Simulation summary

DFT-PBEsol predicts that RhCo4 [I4/mmm, #139] has a magnetic moment of 1.41 μB/atom. hybrid DFT (HSE06) gives Ir2CoZn [I-4m2, #119] a calculated band gap of 0.00 eV. sX-LDA gives GaInAs2 [Pmc21] a calculated smallest direct gap of 0.397 eV. Experimentally, Ga0.5In0.5As (alloy, F-43m) has a band gap of 0.81 eV. r2SCAN+rVV10 predicts that Co substituting for Pt (4-fold site) in Ca2TiPt3Si4 [C222] (1 in 9) has a density of states within about 0.4 eV of the Fermi level of 0.503 states/eV per atom. hybrid DFT (HSE06) predicts that a film with its surfaces parallel to the (010) planes of NiCu2Al2 (about 7 Å thick ({001} on the underlying tetragonal axes)) has a calculated band gap of 0.00 eV. MS1 gives Cs3Au2Br [P4/mmm, #123] a formation energy of -0.81 eV/atom. hybrid DFT (HSE06) gives a (10-10)-oriented MgSc2B6 surface [P6/mmm, #191] (4.7 Å film) a density of states within about 0.2 eV of the Fermi level of 0.340 states/eV per atom. hybrid DFT (HSE06) predicts that ordered KMgAs0.5Sb0.5 [P4mm, #99] (remark: doubtful) has a hole mass (harmonic mean over directions) of 0.556 m_e.